Q: What does r²SCAN give for Hf7As2P2 in Imm2?
A: The optical reflectivity R at 450 nm is 45 %, the optical reflectivity R at 550 nm is 48 %, the optical reflectivity R at 633 nm is 50 % and the optical reflectivity R at 650 nm is 51 %.

Task: estimate the r²SCAN result for LaRuGe in P4/nmm.
Answer: optical reflectivity R at 450 nm 43 %, optical reflectivity R at 550 nm 48 %, optical reflectivity R at 633 nm 49 % and optical reflectivity R at 650 nm 49 %

Task: estimate the r²SCAN result for YCu₄Ge₂ in Cmmm.
Answer: optical reflectivity R at 450 nm 50 %, optical reflectivity R at 550 nm 53 %, optical reflectivity R at 633 nm 54 % and optical reflectivity R at 650 nm 54 %

Q: What does r²SCAN give for LaSc₂Pd₂ in I4/mmm?
A: The optical reflectivity R at 450 nm is 39 %, the optical reflectivity R at 550 nm is 53 %, the optical reflectivity R at 633 nm is 56 % and the optical reflectivity R at 650 nm is 56 %.

Task: estimate the r²SCAN result for Pd₅Sn in C2/m.
Answer: optical reflectivity R at 450 nm 57 %, optical reflectivity R at 550 nm 62 %, optical reflectivity R at 633 nm 64 % and optical reflectivity R at 650 nm 64 %

Task: estimate the r²SCAN result for ZrTiCoIr in F4̄3m.
Answer: optical reflectivity R at 450 nm 49 %, optical reflectivity R at 550 nm 48 %, optical reflectivity R at 633 nm 43 % and optical reflectivity R at 650 nm 42 %

Q: What does r²SCAN give for Zr₃NiC in Cmcm?
A: The optical reflectivity R at 450 nm is 40 %, the optical reflectivity R at 550 nm is 51 %, the optical reflectivity R at 633 nm is 59 % and the optical reflectivity R at 650 nm is 59 %.

Q: What does r²SCAN+rVV10 give for Sn2GeSe3 in Immm?
A: The optical reflectivity R at 450 nm is 67 %, the optical reflectivity R at 550 nm is 67 %, the optical reflectivity R at 633 nm is 62 % and the optical reflectivity R at 650 nm is 62 %.